r²SCAN+rVV10 gives MgBr₂(0001) on a BaTiSi₃O₉(0001) substrate a work per unit area to separate the interface into two free surfaces of 0.21 J m⁻², a shortest nearest-neighbour distance across the interface of 3.20 Å and an interfacial dipole energy of -0.15 eV.